| formula | symmetry | theory | G [GPa] | Young's modulus [GPa] | ν | volumetric mass density [g/cc] | bulk modulus (K) [GPa] | universal anisotropy |
|---|---|---|---|---|---|---|---|---|
| V2(PO4)3 | P21/c | r2SCAN+U | 56.2 | 131 | 0.16 | 3.15 | 61.1 | 0.38 |